Calculated properties

Crystal & Space group & System & Method & Remark & Result \\
\hline
RbCsH$_2$Cl$_4$ & I422 & P = 0.5 GPa & BEEF-vdW & doubtful & reciprocal of the direction-averaged inverse hole effective mass 1.644 m₀ \\
AgC2N3 & Pnma & -1.5% biaxial strain in the (001) plane & PBEsol & doubtful & reciprocal of the direction-averaged inverse hole effective mass 1.259 m₀ \\
CTe$_2$ & P4$_2$/mnm & - & GLLB-SC & doubtful & reciprocal of the direction-averaged inverse hole effective mass 0.788 m₀ \\
TiZrPb$_2$O$_6$ & Fm-3m & - & r²SCAN+rVV10 & - & reciprocal of the direction-averaged inverse hole effective mass 0.466 m₀ \\
NaGeBiTe$_3$ & P3m1 & uniaxial strain ∥ [0001]: -1% & PBEsol & - & reciprocal of the direction-averaged inverse hole effective mass 0.416 m₀; energy relative to the unstrained structure 0.400 meV per atom; uniaxial stress (tension positive) -0.378 GPa \\
C5H5NSe3 & P-1 & - & rVV10 & - & reciprocal of the direction-averaged inverse hole effective mass 2.378 m₀; G$_H$ 7.15 GPa; E$_{VRH}$ 18.41 GPa; Poisson's ratio from the Hill-averaged bulk and shear moduli 0.288 \\
Ga$_2$O$_3$ & Pnma & uniaxial strain ∥ [100]: +0.75% & r²SCAN+D3(BJ) & - & reciprocal of the direction-averaged inverse hole effective mass 3.107 m₀; energy relative to the unstrained structure 0.434 meV per atom; uniaxial stress (tension positive) 1.892 GPa \\
C$_{16}$H$_{10}$ZnN$_4$O$_2$ & P-1 & P = 6 GPa & r2SCAN & - & reciprocal of the direction-averaged inverse hole effective mass 1.568 m₀ \\
Zr$_4$Sr$_3$BaO$_{12}$ & P-42m & - & PBEsol & doubtful & reciprocal of the direction-averaged inverse hole effective mass 3.421 m₀ \\
Zn$_3$HgSe$_4$ & P-4m2 & - & PBEsol & - & reciprocal of the direction-averaged inverse hole effective mass 0.124 m₀; G$_H$ 24.15 GPa; E$_{VRH}$ 64.10 GPa; elastic modulus C$_{11}$ 99.95 GPa; elastic modulus C$_{12}$ 32.31 GPa \\
CSe$_2$ & Cmce & P = 3 GPa & r²SCAN+D3(BJ) & - & reciprocal of the direction-averaged inverse hole effective mass 0.462 m₀ \\
CuC2N3 & Pnma & +1% biaxial strain in the (001) plane & r2SCAN & doubtful & reciprocal of the direction-averaged inverse hole effective mass 2.313 m₀ \\